DFT-r2SCAN run on InAlGa₂As₄ (No. 8) finished: mixing energy relative to InAl₃As₄ and InGa₃As₄ in the Cm structure = 1.716 meV/atom